When a chemically disordered alloy of AgGa(Te₀.₁S₀.₉)₂ (#122) is calculated with r²SCAN+rVV10, the average Ag–Te bond length is 2.77 Å, the average Ag–S bond length is 2.55 Å, the average Ga–Te bond length is 2.57 Å and the average Ga–S bond length is 2.29 Å.

When a chemically disordered alloy of W₀.₅Fe₀.₅ (#229) is calculated with r2SCAN meta-GGA, the formation energy per atom is 0.19 eV/atom.